Formula  Space group  System  Functional  Calculated smallest direct gap [eV]
LiSr2AuO4  P4/mmm, #123  -2% biaxial strain in the (001) plane  HSEsol  3.063